Relaxed structures from a DFT study of one Kr atom in amorphous Ga2O3

They can include metastable forms, forms that only their symmetry keeps from distorting, and reference structures, such as a clean host or a free molecule. Many lattices were held, and may come from another functional. Learned potentials proposed many of the starting structures, and made any amorphous part.

A cell of the film with one added Kr (42 Ga, 1 Kr and 63 O atoms), relaxed in r2SCAN+rVV10:
106
Lattice="11.1142 0.0982 0.0598 0.1027 10.4354 0.2634 0.0527 0.2653 10.5203" pbc="T T T"
Ga 0.061 5.474 0.175
O 9.431 6.293 0.336
O 10.277 9.089 0.451
O 5.605 9.755 0.937
Ga 3.801 9.927 0.899
O 0.545 1.793 1.044
O 7.494 8.075 1.138
Ga 10.53 0.377 1.198
Ga 6.731 6.307 1.279
Ga 9.302 7.792 1.323
Ga 2.594 4.787 1.374
O 5.049 6.955 1.657
O 1.094 9.707 1.742
O 0.964 5.66 1.807
O 3.13 3.083 2.038
Ga 2.054 1.629 2.097
O 8.256 2.855 2.19
O 3.333 0.179 2.273
Ga 6.524 9.075 2.535
O 9.387 10.502 2.783
O 6.313 0.429 2.938
O 7.476 5.856 2.904
O 10.213 7.588 2.897
Ga 7.963 1.296 3.048
O 3.482 5.317 2.963
O 2.281 7.824 3.001
Ga 0.766 6.782 3.329
Kr 10.786 3.504 3.434
Ga 7.713 4.083 3.387
Ga 3.965 7.085 3.377
Ga 4.123 3.668 3.583
O 5.052 8.61 3.639
Ga 1.795 9.591 3.551
O 1.389 1.037 3.713
O 5.956 3.521 3.717
O 7.782 8.493 3.818
Ga 4.711 10.442 4.05
Ga 9.61 8.984 4.104
O 4.103 1.813 4.406
Ga 7.644 6.779 4.582
O 0.389 8.879 4.606
O 7.82 1.845 4.874
O 0.693 5.757 4.915
Ga 5.92 2.199 5.099
O 8.379 4.741 5.078
O 3.135 9.822 5.099
O 3.338 6.722 5.207
Ga 2.407 1.362 5.327
O 4.013 4.269 5.421
O 9.241 7.218 5.507
O 9.448 10.072 5.617
O 5.862 0.358 5.662
O 1.758 3.19 5.658
Ga 2.346 5.077 5.692
O 6.268 6.58 5.776
Ga 10.138 5.539 5.864
Ga 3.137 8.248 6.127
Ga 5.453 4.993 6.268
O 0.754 0.827 6.425
Ga 11.204 9.709 6.396
O 6.308 3.34 6.519
Ga 8.231 3.262 6.543
Ga 7.884 10.592 6.451
O 10.066 3.769 6.624
Ga 0.388 2.634 6.733
O 3.292 0.941 7.078
O 1.561 8.435 7.054
O 4.573 8.452 7.25
Ga 9.021 7.789 7.345
O 7.436 8.914 7.265
Ga 4.873 10.245 7.305
O 8.371 1.517 7.389
O 2.167 5.528 7.575
O 10.47 6.389 7.551
Ga 6.214 7.375 7.662
O 10.208 9.111 7.936
O 5.363 5.641 8.014
Ga 0.965 6.969 7.973
O 7.951 6.633 8.279
Ga 2.054 0.91 8.45
O 1.18 2.572 8.432
O 7.939 3.866 8.499
O 5.552 0.317 8.588
O 4.317 3.474 8.839
Ga 2.907 4.631 9.019
Ga 8.029 1.947 9.227
Ga 6.104 4.296 9.165
Ga 10.014 10.275 9.341
Ga 4.841 1.806 9.41
O 0.921 10.223 9.395
Ga 8.64 5.404 9.497
O 5.831 7.913 9.507
O 0.961 7.197 9.814
O 8.174 10.451 9.814
O 9.871 1.637 9.919
O 10.247 4.494 9.874
O 3.215 1.136 10.01
O 6.414 2.521 10.017
Ga 0.185 2.921 9.973
Ga 6.648 9.506 9.964
O 1.604 4.322 10.357
O 3.653 5.719 10.39
O 6.979 5.293 10.531
Ga 4.359 7.383 10.474
O 3.106 8.73 10.612
Ga 1.212 8.88 10.673

A cell of the film with one added Kr (42 Ga, 1 Kr and 63 O atoms), relaxed in r2SCAN+rVV10:
106
Lattice="11.1142 0.0982 0.0598 0.1027 10.4354 0.2634 0.0527 0.2653 10.5203" pbc="T T T"
Ga 0.067 5.468 0.226
O 9.433 6.29 0.33
O 10.286 9.081 0.474
O 5.617 9.816 0.942
Ga 3.812 10.061 0.889
O 7.498 8.083 1.096
Ga 10.484 0.395 1.198
O 0.399 1.879 1.17
Ga 6.748 6.282 1.204
Ga 9.292 7.788 1.319
Kr 5.248 2.776 1.381
Ga 2.567 4.809 1.452
O 5.128 7.058 1.631
O 1.077 9.773 1.763
O 0.926 5.633 1.869
O 3.291 0.297 2.278
Ga 1.866 1.67 2.253
O 8.384 2.858 2.328
O 2.654 3.248 2.51
Ga 6.508 9.068 2.51
O 7.497 5.842 2.847
O 9.372 10.468 2.792
O 3.707 5.354 2.873
O 10.209 7.584 2.886
O 2.275 7.822 2.941
O 6.35 0.427 2.97
Ga 8.015 1.274 3.125
Ga 3.982 7.118 3.345
Ga 7.721 4.097 3.433
Ga 0.756 6.793 3.361
O 5.027 8.655 3.628
Ga 1.785 9.572 3.557
Ga 4.062 3.722 3.72
O 1.281 0.964 3.833
O 7.772 8.48 3.779
O 5.957 3.707 4.001
Ga 4.71 10.476 4.036
Ga 9.604 8.947 4.104
O 4.127 1.826 4.438
Ga 7.646 6.773 4.531
O 0.408 8.787 4.616
O 7.803 1.859 4.919
O 0.662 5.656 4.858
O 8.408 4.767 5.079
O 3.246 6.702 5.143
O 3.143 9.818 5.109
Ga 5.916 2.203 5.187
Ga 2.412 1.35 5.353
O 3.948 4.271 5.526
O 9.249 7.224 5.464
O 9.477 10.08 5.587
O 5.873 0.351 5.67
O 1.732 3.151 5.664
Ga 2.28 5.059 5.749
O 6.261 6.582 5.706
Ga 10.132 5.516 5.828
Ga 3.107 8.205 6.104
Ga 5.486 4.983 6.189
Ga 11.22 9.683 6.385
Ga 7.902 10.574 6.438
O 0.794 0.772 6.517
Ga 8.268 3.251 6.526
O 10.095 3.731 6.52
O 6.32 3.328 6.628
Ga 0.378 2.592 6.751
O 3.344 0.955 7.097
O 1.565 8.42 7.073
O 4.56 8.378 7.205
O 7.44 8.889 7.186
O 8.487 1.489 7.332
Ga 9.019 7.776 7.301
Ga 4.866 10.158 7.256
O 10.46 6.366 7.522
O 2.132 5.543 7.613
Ga 6.222 7.364 7.645
O 5.403 5.644 7.946
O 10.221 9.07 7.914
Ga 0.925 6.978 8.014
O 7.958 6.659 8.277
Ga 2.015 0.872 8.411
O 8.084 3.898 8.426
O 1.153 2.545 8.452
O 4.305 3.534 8.773
O 5.618 10.644 8.815
Ga 6.193 4.273 8.983
Ga 4.784 1.803 9.104
Ga 8.123 1.9 9.127
Ga 2.919 4.679 9.063
Ga 10.047 10.212 9.342
O 0.923 10.18 9.413
Ga 8.694 5.417 9.46
O 5.825 7.912 9.489
O 6.447 2.453 9.606
O 8.196 10.407 9.735
O 3.219 1.178 9.924
O 9.896 1.605 9.921
O 10.304 4.508 9.869
O 0.966 7.198 9.859
Ga 0.215 2.922 10.017
Ga 6.65 9.5 9.98
O 1.657 4.281 10.416
O 3.613 5.783 10.435
O 7.009 5.246 10.46
Ga 4.354 7.438 10.492
O 3.124 8.804 10.665
Ga 1.233 8.887 10.733

A cell of the film with one added Kr (42 Ga, 1 Kr and 63 O atoms), relaxed in r2SCAN+rVV10:
106
Lattice="11.1142 0.0982 0.0598 0.1027 10.4354 0.2634 0.0527 0.2653 10.5203" pbc="T T T"
Ga 11.135 5.628 0.23
Ga 1.14 8.742 0.294
O 9.36 6.205 0.431
O 10.346 8.846 0.38
Ga 3.815 10.013 0.886
O 7.467 8 1.022
O 5.63 9.758 1.006
O 0.259 2.162 1.228
Ga 6.768 6.164 1.217
Kr 5.441 2.597 1.398
Ga 2.52 4.662 1.378
Ga 9.265 7.789 1.369
Ga 9.782 1.339 1.451
O 5.133 6.939 1.698
O 1.197 10.008 1.739
O 0.865 5.462 1.815
Ga 1.797 1.483 2.066
O 3.39 0.335 2.234
O 2.745 3.056 2.31
O 8.528 2.45 2.381
Ga 6.436 8.954 2.546
O 9.271 10.314 2.629
O 7.554 5.567 2.774
O 3.455 5.307 2.909
O 10.254 7.549 2.909
O 2.143 7.805 3.019
O 6.325 0.269 3.181
Ga 0.739 6.615 3.249
Ga 3.891 7.064 3.333
Ga 8.039 0.912 3.547
Ga 7.761 3.821 3.474
Ga 4.006 3.641 3.626
O 7.774 8.214 3.596
O 4.93 8.589 3.65
Ga 1.586 9.57 3.559
O 1.27 1.002 3.77
O 5.875 3.735 3.934
Ga 4.606 10.448 3.966
Ga 9.524 8.84 4.144
O 4.131 1.769 4.481
Ga 7.669 6.574 4.476
O 0.216 8.962 4.736
O 7.769 2.336 4.817
O 0.668 5.671 4.854
O 8.5 4.862 5.016
O 3.042 9.802 5.066
O 3.308 6.657 5.182
O 8.909 10.287 5.211
Ga 2.373 1.355 5.297
Ga 5.853 2.322 5.256
O 3.919 4.2 5.471
O 9.209 7.313 5.488
O 1.687 3.153 5.615
Ga 2.275 5.023 5.703
O 6.287 6.591 5.686
Ga 10.157 5.604 5.839
O 6.025 0.595 5.975
Ga 5.369 5.082 6.124
Ga 3.171 8.216 6.054
O 0.779 0.811 6.451
Ga 8.262 3.352 6.5
Ga 0.285 9.545 6.474
O 6.31 3.51 6.645
O 10.097 3.83 6.553
Ga 0.334 2.611 6.709
Ga 7.898 10.499 6.726
O 3.302 0.933 7.083
O 1.65 8.391 7.115
O 4.627 8.44 7.117
O 8.544 1.564 7.27
Ga 9.019 7.779 7.346
O 7.402 8.844 7.333
Ga 4.879 10.216 7.311
O 10.518 6.522 7.496
O 2.149 5.496 7.571
Ga 6.192 7.344 7.674
O 10.019 9.356 7.736
O 5.284 5.677 7.921
Ga 1.034 6.928 8.056
O 7.959 6.596 8.248
Ga 2.005 0.884 8.416
O 1.076 2.501 8.413
O 8.09 3.89 8.416
O 4.29 3.48 8.701
Ga 6.16 4.242 8.839
Ga 2.983 4.689 9.02
O 5.47 10.543 8.98
Ga 8.11 1.934 9.055
Ga 4.74 1.778 9.177
O 0.89 10.156 9.335
O 6.423 2.434 9.49
Ga 8.644 5.394 9.494
O 5.777 7.873 9.505
Ga 10.053 10.21 9.476
O 10.336 4.583 9.727
O 8.176 10.418 9.658
O 1.033 7.187 9.87
O 3.149 1.179 9.969
O 9.78 1.72 10.008
Ga 0.234 2.999 9.968
Ga 6.67 9.431 10.039
O 1.687 4.25 10.301
O 6.941 5.186 10.396
O 3.645 5.718 10.452
Ga 4.346 7.387 10.553
O 3.098 8.75 10.728

A cell of the film with one added Kr (42 Ga, 1 Kr and 63 O atoms), relaxed in r2SCAN+rVV10:
106
Lattice="11.1142 0.0982 0.0598 0.1027 10.4354 0.2634 0.0527 0.2653 10.5203" pbc="T T T"
Ga 0.144 5.506 0.202
O 10.423 8.615 0.314
O 9.428 5.914 0.683
O 5.593 9.815 0.786
Kr 1.033 1.242 0.905
Ga 3.639 9.701 0.916
O 7.546 8.045 1.02
Ga 6.595 6.37 1.203
Ga 9.325 7.616 1.354
Ga 2.68 4.821 1.47
O 4.944 7.2 1.463
O 1.811 9.124 1.527
Ga 9.695 2.253 1.718
O 1.165 5.879 1.747
O 8.042 2.886 2.286
Ga 6.518 9.168 2.328
O 9.339 0.55 2.531
O 2.657 3.22 2.486
O 10.78 3.389 2.62
O 3.726 10.177 2.695
O 3.962 5.25 2.835
O 6.212 0.453 2.854
O 7.209 5.997 2.947
O 10.276 7.683 2.897
Ga 7.761 1.276 3.242
Ga 0.816 6.899 3.336
Ga 4.187 7.008 3.326
Ga 1.122 2.68 3.405
Ga 7.559 4.247 3.449
Ga 2.045 9.573 3.39
O 2.487 7.679 3.524
O 7.962 8.811 3.543
Ga 4.103 3.542 3.661
O 1.472 0.916 3.769
O 5.943 3.412 3.815
O 5.5 8.295 3.794
Ga 9.779 9.321 3.842
Ga 4.86 10.298 4.18
Ga 7.356 7.267 4.45
O 0.486 8.96 4.416
O 4.125 1.705 4.46
O 0.706 5.6 4.72
O 7.74 1.754 5.022
O 8.505 4.475 5.001
O 3.308 9.687 5.197
Ga 5.823 2.182 5.304
O 1.544 3.078 5.265
O 9.036 7.125 5.304
Ga 2.526 1.053 5.357
O 3.651 6.419 5.401
O 3.905 4.013 5.523
Ga 10.053 5.461 5.586
O 9.548 10.073 5.56
O 5.843 0.261 5.656
Ga 2.298 4.981 5.652
O 6.401 6.508 5.856
Ga 3.235 8.052 6.089
Ga 5.251 5.09 6.245
Ga 0.169 9.469 6.238
O 0.849 0.678 6.402
Ga 7.997 10.595 6.48
Ga 0.33 2.444 6.553
Ga 8.238 3.289 6.565
O 6.286 3.433 6.581
O 10.121 3.714 6.633
O 1.586 8.217 6.886
O 3.348 0.874 7.118
O 10.492 6.412 7.138
Ga 9.051 7.708 7.117
O 7.51 8.907 7.171
O 4.634 8.346 7.264
O 8.474 1.547 7.44
Ga 4.914 10.133 7.357
O 2.106 5.284 7.54
Ga 6.306 7.32 7.667
Ga 0.928 6.764 7.834
O 10.247 8.989 7.816
O 5.318 5.633 8.051
O 1.164 2.498 8.263
O 8.067 6.731 8.343
O 5.784 0.344 8.485
Ga 2.085 0.836 8.467
O 7.959 3.92 8.509
O 4.342 3.369 8.95
Ga 6.1 4.244 9.129
Ga 2.931 4.544 9.052
Ga 8.115 2.008 9.254
O 10.448 4.945 9.333
O 0.837 10.211 9.34
Ga 10.07 9.905 9.387
Ga 4.945 1.664 9.521
Ga 0.09 3.241 9.544
Ga 8.64 5.45 9.526
O 5.965 7.9 9.465
O 1.064 7.037 9.635
O 3.304 0.977 9.942
Ga 6.776 9.518 9.913
O 8.392 10.519 9.906
O 6.491 2.497 10.045
O 3.215 8.75 9.996
Ga 4.349 7.359 10.201
O 9.713 2.418 10.331
O 1.556 4.232 10.379
O 3.656 5.657 10.397
O 6.935 5.3 10.522
Ga 1.295 8.713 10.458

A cell of the film (42 Ga and 63 O atoms), relaxed in r2SCAN+rVV10:
105
Lattice="11.1142 0.0982 0.0598 0.1027 10.4354 0.2634 0.0527 0.2653 10.5203" pbc="T T T"
O 9.398 6.286 0.359
O 10.431 8.932 0.421
O 5.542 9.69 0.962
Ga 3.663 9.887 1.006
O 0.397 2.078 1.147
O 7.497 8.032 1.094
Ga 2.549 4.714 1.317
Ga 6.804 6.222 1.337
Ga 9.321 7.84 1.343
Ga 9.855 1.38 1.452
O 1.573 9.927 1.635
O 5.115 6.896 1.719
O 0.865 5.455 1.778
Ga 1.983 1.515 1.985
O 3.03 3.054 2.012
O 3.605 0.5 2.21
O 8.657 2.488 2.393
Ga 6.47 9.014 2.537
O 9.379 10.344 2.652
O 3.379 5.312 2.934
O 7.58 5.594 2.866
O 10.244 7.544 2.915
O 2.135 7.783 3.036
O 6.397 0.328 3.096
Ga 0.729 6.589 3.236
Ga 3.892 7.073 3.349
Ga 8.112 0.938 3.538
Ga 4.102 3.631 3.475
Ga 7.815 3.817 3.462
O 1.329 1.038 3.646
O 5.936 3.447 3.562
O 4.943 8.624 3.616
Ga 1.612 9.572 3.552
O 7.753 8.256 3.683
Ga 4.686 10.494 3.977
Ga 9.531 8.844 4.169
O 4.107 1.805 4.466
Ga 7.685 6.601 4.552
O 0.228 9.004 4.721
O 7.833 2.345 4.819
O 0.669 5.657 4.853
O 3.039 9.816 5.003
Ga 5.878 2.304 5.128
O 8.508 4.867 5.069
Ga 2.364 1.357 5.249
O 3.345 6.708 5.199
O 8.932 10.306 5.24
O 4.025 4.257 5.331
O 9.241 7.329 5.527
O 1.726 3.183 5.593
Ga 2.346 5.031 5.616
O 5.986 0.533 5.824
O 6.289 6.582 5.768
Ga 10.159 5.577 5.869
Ga 3.222 8.281 6.06
Ga 5.377 5.062 6.245
O 0.729 0.86 6.32
O 6.294 3.466 6.523
Ga 0.295 9.568 6.479
Ga 8.219 3.316 6.566
Ga 0.367 2.64 6.687
O 10.063 3.807 6.662
Ga 7.848 10.504 6.704
O 3.254 0.889 7.034
O 1.668 8.4 7.083
O 4.655 8.521 7.16
O 8.359 1.548 7.384
Ga 9.063 7.785 7.389
O 7.442 8.858 7.399
Ga 4.906 10.318 7.352
O 2.232 5.471 7.517
O 10.556 6.496 7.512
Ga 6.215 7.352 7.67
O 10.058 9.362 7.781
O 5.285 5.651 8.02
Ga 1.099 6.902 7.987
O 7.983 6.549 8.206
O 1.136 2.514 8.387
Ga 2.102 0.924 8.463
O 7.915 3.842 8.513
O 5.592 0.324 8.654
O 4.375 3.408 8.867
Ga 3.043 4.668 8.983
Ga 6.101 4.27 9.142
Ga 7.99 1.923 9.213
O 0.933 10.196 9.289
Ga 8.623 5.397 9.512
O 5.838 7.894 9.491
Ga 10.081 10.279 9.494
Ga 4.876 1.758 9.588
O 10.27 4.54 9.778
O 1.038 7.178 9.803
O 8.212 10.425 9.824
Ga 0.254 2.999 9.926
O 3.2 1.115 10.016
O 9.793 1.748 10.004
Ga 6.669 9.46 10.034
O 6.454 2.507 10.115
O 1.66 4.332 10.224
O 3.711 5.693 10.42
O 6.966 5.274 10.505
Ga 4.426 7.358 10.53
O 3.14 8.667 10.596
Ga 11.201 5.884 10.695
Ga 1.248 8.951 10.686

A cell of the film with one added Kr (42 Ga, 1 Kr and 63 O atoms), relaxed in r2SCAN+rVV10:
106
Lattice="10.7767 0.0736 0.2596 0.0737 10.7479 0.222 0.2595 0.2242 10.6648" pbc="T T T"
Ga 5.168 0.132 0.202
Ga 2.925 7.83 0.248
O 7.626 2.377 0.365
Ga 7.181 7.002 0.452
O 1.837 3.094 0.774
O 5.482 6.413 0.823
O 10.194 9.231 0.858
Ga 8.321 9.872 1.329
Ga 9.998 5.466 1.357
Kr 1.784 0.084 1.531
O 5.219 3.588 1.622
O 6.506 10.269 1.675
Ga 8.697 2.354 1.841
O 9.953 3.719 1.884
O 2.185 7.914 1.926
O 7.867 8.041 1.866
Ga 0.358 8.342 1.927
O 4.354 0.685 1.999
O 8.977 0.537 2.14
Ga 0.901 3.119 2.341
Ga 5.262 5.307 2.271
O 10.41 6.765 2.567
Ga 4.395 2.353 2.757
O 5.086 8.196 3.052
Ga 5.241 10.058 3.134
O 3.796 5.686 3.255
O 0.295 1.675 3.363
O 7.839 2.958 3.376
O 0.939 4.615 3.436
O 6.724 5.745 3.374
Ga 6.867 7.622 3.38
Ga 3.285 7.526 3.484
O 2.773 2.818 3.557
O 10.708 9.348 3.71
Ga 9.86 0.292 3.784
Ga 2.599 4.596 4.24
O 5.4 2.275 4.335
Ga 7.878 4.558 4.293
Ga 10.859 6.228 4.342
O 2.749 9.143 4.287
O 1.86 6.684 4.586
O 8.28 0.478 4.798
O 9.124 5.753 4.781
O 7.67 8.37 4.833
Ga 1.477 1.598 4.865
Ga 7.231 2.023 4.985
Ga 0.955 8.945 5.032
O 5.327 10.206 4.973
O 2.916 0.619 5.454
O 0.316 10.754 5.48
Ga 4.617 1.238 5.679
O 0.841 3.018 5.788
O 10.483 7.614 5.767
O 7.692 3.604 5.874
Ga 8.709 7.241 5.938
O 4.223 7.467 5.915
O 2.99 4.815 6.023
Ga 3.67 9.388 5.959
Ga 7.137 9.951 5.962
O 6.395 0.95 6.441
Ga 2.58 6.669 6.364
O 1.902 8.626 6.669
O 5.643 5.013 6.914
Ga 9.967 0.233 6.986
Ga 5.746 6.919 6.982
O 6.32 8.723 7.072
O 7.648 6.403 7.156
O 8.642 9.79 7.205
O 4.372 2.264 7.265
Ga 4.113 4.061 7.254
Ga 10.769 3.385 7.579
Ga 7.398 4.47 7.595
O 4.145 10.012 7.728
O 9.763 1.812 7.862
O 1.662 6.411 7.947
Ga 5.834 1.563 8.231
O 9.37 4.543 8.161
Ga 0.91 8.147 8.226
O 7.277 2.705 8.511
O 1.248 3.667 8.642
O 10.814 9.98 8.61
O 4.911 7.324 8.678
O 9.898 7.638 8.759
Ga 5.67 9.064 8.776
Ga 8.762 9.147 8.932
O 3.761 4.561 8.97
Ga 3.035 10.237 9.127
Ga 9.732 5.904 9.32
O 6.267 10.734 9.344
O 1.805 0.792 9.353
Ga 2.089 5.28 9.421
Ga 8.719 1.877 9.474
O 6.495 4.918 9.564
O 7.301 8.34 9.702
O 1.983 8.763 9.657
Ga 4.9 5.866 9.802
Ga 1.358 2.489 10.027
O 5.11 2.03 10.081
O 8.804 10.705 10.138
O 0.457 5.758 10.211
Ga 10.929 10.789 10.297
O 10.399 1.852 10.524
Ga 6.279 3.385 10.547
O 4.288 9.596 10.523
O 3.241 6.268 10.66
O 8.731 5.932 10.945

A cell of the film with one added Kr (42 Ga, 1 Kr and 63 O atoms), relaxed in r2SCAN+rVV10:
106
Lattice="10.7767 0.0736 0.2596 0.0737 10.7479 0.222 0.2595 0.2242 10.6648" pbc="T T T"
Ga 5.111 0.224 0.26
Ga 3.117 7.765 0.341
O 8.524 5.813 0.368
Ga 7.205 7.07 0.543
O 5.472 6.452 0.797
O 10.192 9.351 0.98
O 2.244 2.794 1.258
Ga 8.272 9.981 1.285
O 6.516 0.1 1.546
Ga 9.086 2.424 1.458
O 5.058 3.595 1.529
Ga 10.003 5.573 1.549
O 3.909 0.469 1.82
O 10.309 3.741 1.845
O 7.676 8.247 1.938
O 2.421 8.345 1.929
Ga 0.56 8.49 1.861
O 0.381 6.698 2.127
O 8.937 0.676 2.19
Ga 5.035 5.309 2.186
Ga 3.912 2.286 2.333
Ga 0.965 3.059 2.616
O 7.802 2.943 2.91
O 4.898 8.229 2.978
Ga 7.031 1.179 3.107
O 3.575 5.665 3.22
O 9.131 5.707 3.31
O 6.446 5.757 3.287
O 0.451 1.468 3.426
Ga 6.626 7.658 3.384
Ga 4.306 9.986 3.382
Ga 3.17 7.51 3.486
O 5.356 1.85 3.726
O 10.756 9.302 3.717
Ga 9.845 0.199 3.815
O 2.812 2.773 3.787
O 0.872 4.483 3.842
Ga 7.805 4.553 3.838
Ga 10.797 6.198 4.147
O 2.78 9.249 4.312
Ga 2.624 4.515 4.379
O 8.02 10.721 4.507
O 1.745 6.929 4.624
Ga 0.822 8.749 5.05
O 5.209 10.081 5.021
Ga 1.469 1.445 5.051
O 7.252 7.957 5.059
Ga 4.801 1.29 5.437
O 3.028 0.623 5.527
Kr 8.894 2.361 5.635
O 10.179 7.274 5.561
O 0.225 10.645 5.57
O 8.042 4.937 5.655
Ga 8.453 6.739 5.795
Ga 7.07 9.956 5.946
O 4.157 7.597 6.032
O 3.042 4.963 6.072
Ga 3.578 9.499 6.118
O 1.071 2.82 6.156
O 6.322 0.826 6.438
Ga 2.524 6.748 6.418
O 1.752 8.591 6.682
O 5.753 5.2 6.93
O 4.497 2.435 6.997
Ga 5.681 7.085 7.021
Ga 4.223 4.191 7.244
O 8.736 9.775 7.152
O 6.44 8.809 7.316
Ga 10.182 10.835 7.483
O 7.79 6.662 7.568
Ga 7.463 4.655 7.706
Ga 10.95 3.297 7.909
O 4.039 9.994 7.907
O 1.649 6.405 8.013
Ga 5.779 1.575 8.093
O 9.97 1.704 8.203
O 7.257 2.764 8.216
O 9.49 4.52 8.259
Ga 8.268 8.396 8.297
Ga 0.918 8.153 8.404
O 0.511 10.044 8.501
O 4.89 7.387 8.741
O 9.931 7.661 8.828
O 3.83 4.65 8.949
O 1.434 3.57 8.987
Ga 5.589 9.181 8.978
Ga 8.463 1.817 9.306
Ga 2.91 10.166 9.299
Ga 9.826 5.906 9.428
O 6.291 10.882 9.414
Ga 2.134 5.329 9.497
O 6.571 4.942 9.556
Ga 4.971 5.901 9.801
O 7.271 8.46 9.838
O 2.073 8.578 9.814
O 1.962 0.658 10.006
O 5.096 2.136 10.064
O 8.888 10.883 10.219
O 0.497 5.75 10.306
Ga 1.637 2.426 10.415
Ga 10.852 10.928 10.421
Ga 6.291 3.439 10.586
O 4.426 9.545 10.553
O 8.022 2.804 10.821
O 3.315 6.182 10.805
O 10.641 1.943 10.877

A cell of the film with one added Kr (42 Ga, 1 Kr and 63 O atoms), relaxed in r2SCAN+rVV10:
106
Lattice="10.7767 0.0736 0.2596 0.0737 10.7479 0.222 0.2595 0.2242 10.6648" pbc="T T T"
Ga 4.809 0.177 0.34
O 7.865 2.609 0.319
O 9.569 9.223 0.483
Ga 7.141 6.997 0.564
O 1.864 3.16 0.715
O 1.189 9.009 0.761
O 5.483 6.246 0.955
Ga 7.979 10.08 1.144
Ga 9.934 5.395 1.337
O 6.242 10.325 1.711
O 5.3 3.444 1.753
Ga 8.669 2.379 1.919
O 9.976 3.68 1.902
O 7.791 8.131 1.921
Ga 10.455 8.484 1.941
O 8.813 0.543 2.085
O 3.978 0.579 2.085
Kr 2.29 6.663 2.073
Ga 0.964 3.091 2.291
Ga 5.398 5.141 2.458
O 10.241 6.752 2.564
Ga 4.347 2.225 2.874
O 0.329 1.554 3.168
O 5.196 8.029 3.203
Ga 5.001 9.928 3.153
O 0.929 4.581 3.408
O 6.933 5.715 3.395
O 2.703 2.81 3.522
O 7.837 2.944 3.457
Ga 6.998 7.604 3.478
O 10.653 9.415 3.511
Ga 9.775 0.298 3.698
O 4.111 5.362 3.735
Ga 3.778 7.187 4.131
O 2.815 8.87 4.093
Ga 10.877 6.189 4.331
O 5.343 2.149 4.446
Ga 7.981 4.518 4.407
Ga 2.485 4.426 4.5
Ga 1.443 1.544 4.71
O 8.284 0.467 4.811
O 1.931 6.392 4.754
Ga 0.948 8.958 4.79
O 7.772 8.317 4.946
Ga 7.167 1.987 5.041
O 9.248 5.641 4.999
O 5.341 10.109 4.95
O 2.924 0.58 5.077
O 0.293 10.727 5.412
O 10.524 7.666 5.565
O 0.93 3.024 5.682
Ga 4.589 1.047 5.844
Ga 3.518 9.43 5.807
O 7.692 3.55 5.943
O 4.21 7.377 5.992
Ga 7.198 9.919 6
Ga 8.824 7.223 6.063
O 2.989 4.697 6.27
O 1.849 8.597 6.437
O 6.468 0.886 6.511
Ga 2.546 6.55 6.5
Ga 9.989 0.235 6.977
O 5.697 4.998 6.968
Ga 5.838 6.88 7.037
O 6.327 8.709 7.089
O 7.718 6.391 7.244
O 8.696 9.766 7.304
O 4.103 10.305 7.288
O 4.45 2.214 7.37
Ga 4.217 4.004 7.408
Ga 10.845 3.417 7.5
Ga 7.459 4.447 7.66
O 9.855 1.857 7.798
O 1.511 6.412 7.963
Ga 0.929 8.267 8.043
O 9.463 4.575 8.147
Ga 5.984 1.559 8.293
O 7.385 2.716 8.535
O 1.28 3.623 8.625
O 9.944 7.697 8.641
O 5.098 7.304 8.729
O 10.834 10.077 8.732
Ga 5.956 8.936 8.861
O 2.393 8.906 8.969
Ga 3.501 10.432 8.982
O 3.784 4.53 9.106
Ga 8.979 9.299 9.163
Ga 9.796 5.984 9.277
O 5.563 10.677 9.264
Ga 2.067 5.26 9.401
Ga 8.895 1.898 9.482
O 2.212 0.781 9.574
O 6.493 4.914 9.603
Ga 4.897 5.886 9.893
O 7.432 8.433 9.857
Ga 1.465 2.426 10.005
O 8.238 10.952 9.971
O 5.288 2.042 10.165
O 0.46 5.753 10.245
Ga 0.652 10.514 10.223
O 3.163 6.543 10.314
O 10.59 1.585 10.486
Ga 6.399 3.408 10.64
Ga 2.871 8.312 10.629
O 4.201 9.546 10.787
O 8.746 6.02 10.893
